DFT results

r2SCAN predicts that MnAu6Zn (space group Cmce) has an E_f of -0.18 eV per atom.

PBEsol+DMFT at 600 K with J = 0.1 eV and a fixed double counting, paramagnetic predicts that Nb3S6Ti (space group Cmc21) (j: 0.1, double counting: fixed, bands: pbesol, kelvin: 600) has a charge gap of the paramagnetic DMFT solution of 0.0 eV, a DMFT mass enhancement of 1.40, a linear specific-heat coefficient γ (DMFT, per f.u.) of 18.6 mJ/(mol K²), a max. long-lived local moment mz (DMFT, PM phase) of 0.37 Bohr magnetons and a max. local √⟨m_z²⟩ (DMFT) of 1.59 Bohr magnetons.

r²SCAN+rVV10 gives In4Sb2SeSn (space group I-42m) a crystal density of 5.56 g/cm^3, an energy relative to competing phases of 31 meV per atom, a cohesive energy of 3.03 eV per atom and a density of states at the Fermi level of 0.00 per eV per atom.

r2SCAN gives NbPd9V2 (space group I4/mmm) a compression modulus of 192 GPa.

r²SCAN+U gives FePO4 (ferric orthophosphate) (space group I41/amd) a magnetic moment per atom of 0.00 μB/atom.

r2SCAN gives Al2S5SrZn (space group Pna21) a crystal density of 2.95 g/cm^3, an energy relative to competing phases of 85 meV per atom and a cohesive energy of 4.26 eV per atom.

r2SCAN predicts that TiMn2 (space group Fd-3m) (no spin) has a compression modulus of 236 GPa.

HSE06 predicts that NbO5V (space group Pmn21) has a calculated minimum direct energy gap of 3.58 eV.

r2SCAN gives B2CGd (space group Pmma) a cell volume per atom of 11.5 A^3/atom.

r²SCAN+rVV10 predicts that As2HfNi (space group P4/nmm) has a crystal density of 10.18 g/cm^3, an energy relative to competing phases of 50 meV per atom, a cohesive energy of 5.15 eV per atom and a density of states at the Fermi level of 0.34 per eV per atom.

r2SCAN gives MnORu2Ti3 (space group Fd-3m) a magnetic moment per atom of 0.00 μB/atom.

r2SCAN predicts that Fe4GeP3 (space group Pm) has a magnetic moment per atom of 0.00 μB/atom.